Simulation summary

Formula; Symmetry; Functional; Unscreened plasma energy of the conduction electrons [eV]; Smallest principal Drude plasma energy ħω_p [eV]; Lowest plasmon frequency [eV]; Opaque-surface solar absorptance α_sol [%]; Light transmittance τ_v of a 10 nm layer [%]; Width of the hyperbolic region [eV]
Ho₃Cu₄Ge₄; Immm, no. 71; r²SCAN; 3.24; 2.57; 15.99; 51; 27; 0.00
Zr2FeCu; P4/mmm; r²SCAN; 4.07; 3.16; 14.52; 42; 28; 0.00